[r2SCAN+rVV10] bare W(110) surface, Cl atom (bonded to 3 W of the surface) of reacted SiMe3Cl (split into C3H9Si (on W) and Cl (on W)), coverage 0.88 × 10¹⁴ cm⁻² (remark: other products may be lower): closest Cl–W contact distance to the surface = 2.49 angstrom, distance from Cl to the farthest surface W atom bonded to it = 2.59 angstrom, height along the surface normal, measured from the adsorbate-free slab's topmost heavy atom = 1.9 angstrom